Calculated properties

At the TASK level, a Ga dangling bond (backed by two As and one O) with Si in place of the Ga near the interface of Al2O3 on Ga-terminated GaAs(001) (0.5 Å deep in GaAs, measured from interface 2, its cation-terminated (001) bottom face adjoining Al2O3) (remark: one site in one model; one charge is only metastable; includes a wider rearrangement of the stack; the same calculation in HSE06 missed its lab check) shows a Fermi level position above the GaAs VBM where the stable charge state changes between 0 and -1 of 2.27 eV.

According to HISS, a Ga vacancy near the interface of HfO2 on GaAs(110) (1.1 Å into the GaAs from interface 2, the lower (110) face of GaAs against HfO2, at a site bonded to 3 As + 1 O) (remark: one site in one model; includes a wider rearrangement of the stack; the defect moves or rebonds away from this site; not converged with the cell's size; the same calculation in HSE06 missed its lab check) has a Fermi level position above the GaAs VBM where the stable charge state changes between -1 and -3 of 1.14 eV.